First-principles data

trigonal Sn3Si5C6Ge2 in P3m1 / HSE06 hybrid DFT / DOS within ~0.4 eV of EF 0.090 states/eV per atom
Sn2Si5C4Ge3 in R3m, at 1 GPa / rMS-RPBEl / DOS within ~0.4 eV of EF 0.181 states/eV per atom
monoclinic Re3Fe2Co3 in Pm / r2SCAN meta-GGA (remark: doubtful) / DOS within ~0.4 eV of EF 0.814 states/eV per atom / spin polarization near EF -5.64 % / largest on-site spin moment 2.931 Bohr magnetons
rhombohedral Mg2ScPt9 in R-3m / r2SCAN meta-GGA / DOS within ~0.4 eV of EF 0.606 states/eV per atom
hexagonal Ti2Se3Te in P-6m2 / rev-vdW-DF2 / DOS within ~0.4 eV of EF 0.676 states/eV per atom
orthorhombic CrRu2MgZn in Pmmn, ε_biax = +2.25% in the (100) plane / DFT (PBEsol) / DOS within ~0.4 eV of EF 0.806 states/eV per atom / energy relative to the unstrained structure 9.221 meV/atom / direction-averaged in-plane stress σip (positive for tension) 4.253 GPa
TiCoRhSi in Cmmm, at 10 GPa / r2SCAN meta-GGA / DOS within ~0.4 eV of EF 0.584 states/eV per atom
monoclinic MnAu8Cu2 in C2/m, ε_biax = +0.75% in the (100) plane / HSE06 hybrid DFT / DOS within ~0.4 eV of EF 0.242 states/eV per atom / spin polarization near EF -1.78 % / largest on-site spin moment 4.490 Bohr magnetons